DFT results

Calculations on a La dopant on a Hf site adjacent to a La dopant on a Zr site (La_Hf–La_Zr) in monoclinic ordered Hf0.5Zr0.5O2 (space group #7) (ordered alloy structure) with r²SCAN yield a transition level above valence band (0/-2) of 0.35 eV.

Calculations on a (110) slab of chalcopyrite CuFeS2 (terminated by CuFeS2 over CuFeS2) with r²SCAN yield a tensile surface stress averaged over directions of 0.0 N/m.

With r2SCAN+rVV10 with HSE06 band edges, we obtain for a Zn vacancy defect (Vac_Zn) in monoclinic Mg2ZnTe3 (space group #9) a unpaired electrons (charge -1) of 1 and a unpaired electrons (charge -2) of 0.00.

Calculations on a (11-1) slab of monoclinic Cu2GeS3 (space group #9) (terminated by 2 S over 2 Cu, from the bulk band edges) with HSE06 yield an electron affinity of 4.31 eV.

With r²SCAN, we obtain for the (010) surface of Ba5Mg2 (space group Ibam) (ending in Ba over Ba and Mg and, on the other side, ending in Ba over Mg) a mean surface energy of 0.39 J/m² and a mean tensile surface stress averaged over directions of 0.3 N/m.

Calculations on a (122) slab of triclinic C6H4AgN5 (space group #2) (terminated by AgCN5H3 over C5H, from the bulk band edges) with r2SCAN+rVV10 yield an ionization potential of 5.86 eV.

With r²SCAN, we obtain for a neutral Sc vacancy defect (Vac_Sc) in tetragonal Sc2Ni2Sn (space group #127) (μ_Sc at the Sc-rich limit) (remark: ends as Ni on Sc's site beside a vacancy of Ni) a unrelaxed formation energy of 3.59 eV and a change of net moment of 0.0 μB.

Calculations on a (100) slab of tetragonal CrFe6Ge (space group #123) (terminated by CrFe3 over Fe3Ge) with r²SCAN yield a work function of 4.97 eV.